RhSi (Pnma), stoichiometric composition; PBEsol + transition-state theory with r²SCAN vibrations (remark: the same calculation in r2SCAN missed its lab check on diffusion in compounds; a lower path may exist); activation energy for net-transport (non-tracer) diffusion of Rh along the c axis at 300 °C 5.13 eV; base-10 logarithm of the net-transport diffusion coefficient of rhodium along [001], as distinct from its tracer value, in cm²/s at 100 °C -66.4; base-10 logarithm of the net-transport diffusion coefficient of rhodium along [001], as distinct from its tracer value, in cm²/s at 300 °C -42.2; base-10 logarithm of the net-transport diffusion coefficient of rhodium along [001], as distinct from its tracer value, in cm²/s at 400 °C -35.5